Simulation summary

compound & case & functional & remark & infrared band strength per cell for out-of-plane polarisation [km/mol] \\
\hline
OH-terminated α-cristobalite SiO₂(101) with 4.9 single Si-OH groups per nm² & band of the Ru-N stretch of NH bonded to N and Ru (one mode per cell) at the reacting site after the step O-Ru(EtCp)* + N2H4 → O-Ru(NHNH2)* + EtCpH (earlier: Ru(EtCp)(dmpd) binds at O-H and loses dmpd as Hdmpd; dmpd = 2,4-dimethylpentadienyl), 1.6 nm² cell & rev-vdW-DF2 & not checked against measurements; the product may have lower forms; less sure, as it couples to atoms that were held & 1.1 \\